Compound  Symmetry  Theory  Remark  DOS within ~0.2 eV of E_F [states/eV per atom]  Average Fermi velocity [10⁵ m/s]  Spin polarisation near the Fermi level [%]  Maximum local spin moment [Bohr magnetons]
NbMn2Al  Fm-3m  LDA  -  0.851  2.244  -83.29  1.091
Mn2PF  R-3m, rhombohedral  LDA  not the ground state  0.819  2.762  -35.73  3.276